Simulation summary

DFT (PBE) predicts that the neutral P self-interstitial in marcasite ruthenium diphosphide (24 atoms per supercell) has a calculated electronic gap between occupied and empty levels of 0.000 eV.
DFT-LDA gives a neutral Al vacancy (next to 3 As and 1 Sb) in Al3As2GaPSb (Pm) (32 atoms per supercell) a calculated electronic gap between occupied and empty levels of 0.000 eV.
PBE0@PBE gives an Ag substitutional on Cd in CdH2O2 (P-3m1) (+1% biaxial strain in the (0001) plane (indexed on the ordered cell), 1 in 6) a calculated electronic gap between occupied and empty levels of 2.660 eV, a cell spin magnetic moment of 1 μ_B and a maximum spin magnetic moment on a single atom of 0.447 μ_B.
HSE06+D4 predicts that neutral antisite In on the Lu sublattice in a sheet of AsClInLu (36 atoms per supercell) has a calculated electronic gap between occupied and empty levels of 0.879 eV.
HSE06 hybrid DFT gives Ag6As4Na3P2Sc3 (P321) (remark: doubtful: the step to a band edge, which was taken from another method's bands, may not hold here) a calculated electronic gap between occupied and empty levels of 0.000 eV.
DFT (PBEsol) gives a neutral Ga vacancy in ordered In0.5Ga0.5N (P-4m2) (32 atoms per supercell) a calculated electronic gap between occupied and empty levels of 0.029 eV.
DFT (PBE) predicts that N5Sc4Y (C2/m) has a calculated electronic gap between occupied and empty levels of 0.029 eV.
DFT-LDA gives Cd substituting for Ga (site 3 of 3) in InGa3Al2Sb6 (P3m1) (1 in 9) a calculated electronic gap between occupied and empty levels of 0.000 eV.
DFT (PBEsol) gives an As substitutional on Te in CdPbSeTe (R3m) (+3% biaxial strain in the (0001) plane (indexed on the ordered cell), 1 in 7) a calculated electronic gap between occupied and empty levels of 0.000 eV.
LAK gives a neutral Ge vacancy (next to 2 Ge and 2 Si) in GeSi2 (P-1) (24 atoms per supercell) a calculated electronic gap between occupied and empty levels of 0.000 eV.
PBE+D3 predicts that Zn2PBr (R3m) has a calculated electronic gap between occupied and empty levels of 0.000 eV.
DFT (PBE) gives beta-moly disilicide a calculated electronic gap between occupied and empty levels of 0.053 eV.
r2SCAN meta-GGA gives a neutral Si vacancy (next to 2 Ge and 2 Si) in ordered Si0.5Ge0.5 (I-4m2) (30 atoms per supercell) a calculated electronic gap between occupied and empty levels of 0.000 eV and a calculated largest spacing between adjacent energy levels near the Fermi level of 0.211 eV. Measurements on Si0.5Ge0.5 (alloy, amorphous) find an optical gap of 1.45 eV (film, hydrogenated a-Si,Ge:H, about 50 at.% Ge, glow discharge, Tauc plot).
DFT (PBE) predicts that a Si substitutional on P (site 2 of 4) in AsGa2In3P4 (Cm) (substituted fraction x = 1/12) has a calculated electronic gap between occupied and empty levels of 0.000 eV.
DFT (PBE) predicts that In2AsSb (P3m1) (under +1% of biaxial strain in the (0001) plane) has a calculated electronic gap between occupied and empty levels of 0.000 eV.
WC gives a Ge substitutional on Ga in gallium(III) antimonide-I (12.5% Ge doping) a calculated electronic gap between occupied and empty levels of 0.000 eV.